Simulation summary

When zinc-blende GeSi (F-43m, #216) is calculated with r2SCAN+rVV10, the average electron effective mass is 0.29 m_0. When Tl2MnVCl6 (Fm-3m) is calculated with r2SCAN+U+rVV10, the average electron effective mass is 0.79 m_0. We ran r2SCAN+rVV10 on sodium zirconium oxide (C2/m, #12) and found that its average electron effective mass is 1.21 m_0. When Mg3O4Zn (I4/mmm, #139) is calculated with DFT-r2SCAN, the average electron effective mass is 0.34 m_0.